{"formula": "MgAs2Te2Se2", "sg": "R-3m, no. 166", "xc": "HSE06 hybrid DFT", "computed band gap [eV]": 0.97}
{"formula": "Al2TeSe4", "sg": "I4/m, no. 87", "xc": "HSE06+D3", "computed band gap [eV]": 2.22}
{"formula": "BaSO4", "sg": "Pnma", "xc": "r2SCAN+rVV10", "computed band gap [eV]": 7.05}
{"formula": "NaScTi2O6", "sg": "R-3, no. 148", "xc": "PBE0", "computed band gap [eV]": 6.15}